First-principles data

Pd_5/ML-MoSe2 (ML = monolayer), most favorable adsorption geometry found, cluster unreacted with the surface; r2SCAN+rVV10 (remark: this method missed its lab check); energy gain per atom on clustering of isolated adatoms (positive if clustering is favourable) 0.32 eV; E_(N−1) + E1 − EN (adsorbed clusters and isolated adatom) 0.57 eV; mean adsorption energy per atom relative to free atoms (positive = exothermic) 2.80 eV; reaction energy for dissociation into adsorbed fragments of 3 and 2 atoms 0.97 eV
Si (elemental silicon), substitutional Sr dopant (SrSi), defect charge +1, 1 unpaired spin, with off-site relaxation of Sr; HSE06 hybrid DFT (remark: rough, as its spin state depends on the k-points; rough, as an atom is too loosely held to be harmonic); k_stretch(Sr–Si) for the Si closest to Sr among those adjacent to it or to its initial site 3.8 eV/Å²; spring constant for stretching between strontium and the 2nd closest silicon atom adjacent to it or to its initial position 3.8 eV/Å²; Sr–Si bond-stretching force constant (3rd to 4th closest Si atoms among the neighbours of Sr and of its original site) 3.0 eV/Å²
BN (boron nitride) (space group F-43m, no. 216), Pd_{i} diffusion, path: the lowest for long-range travel, charge 0; DFT (PBEsol) (remark: not checked against measurements); lowest principal value of the elastic dipole difference, saddle point minus orientation-averaged ground state (positive = expansive) -9.7 eV; ΔP2 (ΔP1 ≤ ΔP2 ≤ ΔP3), principal values of the saddle-point elastic dipole minus the orientation-averaged ground-state dipole, positive = expansive -1.0 eV; largest eigenvalue of ΔPij = Pij(saddle) − ⟨Pij(ground state)⟩ averaged over orientations (positive for lattice expansion) 8.9 eV
Si2Cl6 adsorbed on Si-terminated IrSi(011) (axes b < a < c) precovered with 2.5 CH2CHCH2 per nm², surface cell area 1.57 nm²; RPBE//rev-vdW-DF2 (remark: the same calculation in rev-vdW-DF2 missed its lab check on clean surfaces); surface binding energy of the adsorbate, Eb (negative if bound) 0.39 eV; ΔE_ads relative to the clean surface (positive = weaker adsorption) -0.01 eV
Cu(P(CH3)3)(acac) adsorbed on Al-terminated θ-CuAl2(001) precovered with 5.5 CH3 per nm², 1.83 nm² cell, acac: acetylacetonate; r2SCAN+rVV10//rev-vdW-DF2 (remark: the same calculation in rev-vdW-DF2 missed its lab check on clean surfaces; the surface itself rearranges; the layer rearranges into a higher form than its reference, and a lower one may exist; it may split as it lands; a bond is so stretched that an adsorbate may be little more than its pieces; the clean surface was searched harder than the layer); ΔE_ads relative to the clean surface (positive = weaker adsorption) 0.65 eV
In-Ga-O in the amorphous phase (In:Ga at. ratio 1:2), In atom (bonded to 6 O; to 5 O without the defect; 2.85 Å from the defect) at interstitial H (charge -1; as a hydroxyl; nearest metals Ga at 2.5 Å, Ga at 2.6 Å, In at 2.8 Å, In at 3.0 Å and In at 3.1 Å); LAK on r2SCAN geometries (remark: such values missed their lab check, which had only other elements; a learned potential made the glass; metals trap two of the electrons, and in HSE06 such forms are almost never as stable as charge +1; includes a lasting rearrangement of the glass); ¹¹⁵In nuclear quadrupole coupling constant (C_Q) 191 MHz
beta-gallia (space group C2/m, no. 12), Hf–vacancy defect pair (HfGa–VGa), first Ga site 4-coordinate by O, mean 1.84 Å, second Ga site 4-coordinate by O, mean 1.84 Å, spin-only moments 1 μB (charge -1) and 0 μB (charge -2), charge -2 in a higher-lying local minimum; DD-r2SCAN (remark: it has rearranged away from the named sites; one charge is never the lowest (negative U); such barriers missed their lab check, and real ones can be far lower); electron capture barrier Eb (classical, CCD, initial charge state q = -1) 0.22 eV; Marcus barrier for conduction-band electron capture by the -1 charge state 0.23 eV
TaSi2 (tantalum disilicide) (space group P6222, no. 180), crystal structure: C40; r2SCAN meta-GGA; QTAIM atomic charge of Ta surrounded by 10 Si 0.93 e; QB of Si (5 Si + 5 Ta neighbours) -0.46 e